First-principles data

1. Cs4I3Br (No. 229), P = 6 GPa: PBE ε_s 6.0
2. SrBaZr2O6 (No. 123), +1.5% [100] uniaxial strain: PBE0@PBE calculated bandgap 5.75 eV
3. Hf2ZrCN (No. 160): TPSS calculated bandgap 0.00 eV
4. SnGe3 (No. 160), -0.5% (0001) biaxial strain: GFN1-xTB (tight binding) E(ε) − E(0) 0.487 meV per atom, ⟨σ_∥⟩ (tension positive) -0.571 GPa
5. Sr2TiRuO6 (No. 87): HSE06 calculated bandgap 0.00 eV
6. fcc LaH3, -0.5% [110] uniaxial strain: revPBE lowest q = 0 optical phonon frequency ν_opt (minus sign if imaginary) 274.0 1/cm
7. Al2InGaO6 (R3), at 2 GPa: LAK m_e* 0.32 m0
8. CdZn3Se2Te2 (No. 6), -2.4% (001) biaxial strain: Stillinger-Weber (force field) E(ε) − E(0) 11.51 meV per atom, ⟨σ_∥⟩ (tension positive) -2.974 GPa